Computed values

## Ta3 Ti2 W3 [Immm], under uniaxial strain of +0.8% in the [001] direction
r2SCAN+SOC results
density of states within about 0.2 eV of the Fermi level: 0.976 states/eV per atom

## ordered Sn0.5Si0.5C3 [Amm2], uniaxially strained by +2% along [010], zero transverse strain
mBEEF results
remark: doubtful: the k-mesh, or the interpolation on it, may be too coarse
reflectance at 589 nm: 15.78 %
refractive index at 589 nm: 1.365
extinction coefficient at 589 nm: 0.943

## GaInPAs [Pmm2]
LDA (VWN) results
remark: doubtful: the gap is so narrow that the bands may be crossed or inverted
calculated band gap: 0.08 eV

## Au2GeTe3 [Imm2]
r2SCAN meta-GGA results
density of states within about 0.2 eV of the Fermi level: 0.212 states/eV per atom